First-principles data

glassy InGaZnO<sub>4</sub>, O atom (bonded to 4 Zn; 2.58 Å from the defect) at an O vacancy holding one H (charge +1; as H on metal; the missing O was bonded to 1 Ga and 2 Zn; nearest metals Zn at 1.9 Å, Zn at 2.1 Å, Ga at 2.1 Å, Zn at 2.8 Å and In at 3.3 Å) by r2SCAN meta-GGA (remark: such values missed their lab check; a learned potential made the glass; includes a lasting rearrangement of the glass) -> quadrupole coupling C_Q of ¹⁷O -1.93 MHz, field-gradient asymmetry η 0.45